Simulation summary

1. Cu4PbSiS4Se2 [Cm], (001) in-plane biaxial strain of -3.6%, no out-of-plane cell relaxation: HISS (remark: doubtful) theoretical Eg (direct) 0.369 eV